GGA-PBEsol predicts that Na2PtP (No. 63) has a formation energy from the elements of -0.5 eV/atom.

r²SCAN+rVV10 gives SnSe (Cmc21) a formation energy from the elements of -0.5 eV/atom. Measurements on SnSe (Pnma) find a formation enthalpy of -88.7 kJ/mol, or -0.46 eV/atom (298.15 K).

r²SCAN+rVV10 gives Ba2VN3 (No. 2) a formation energy from the elements of -1.3 eV/atom.

r²SCAN+rVV10 predicts that PdAs (No. 194) has a formation energy from the elements of -0.3 eV/atom.

r²SCAN+rVV10 gives RbB2F7 (No. 5) a formation energy from the elements of -3.2 eV/atom.

r²SCAN predicts that Au2Be2Si (No. 139) has a formation energy from the elements of 0.1 eV/atom.

r²SCAN gives lithium tetrahydridogallate (No. 88) a formation energy from the elements of -0.1 eV/atom.

rev-vdW-DF2 predicts that CdHSI (No. 31) has a formation energy from the elements of -0.4 eV/atom.

r²SCAN gives arsenic pentachloride (No. 59) a formation energy from the elements of -0.6 eV/atom.

r²SCAN gives MgAl4B (No. 191) a formation energy from the elements of 0.2 eV/atom.

vdW-DF3-opt2 predicts that InSnTeI (No. 31) has a formation energy from the elements of -0.4 eV/atom.

r²SCAN predicts that Li2In3 (No. 166) has a formation energy from the elements of -0.2 eV/atom.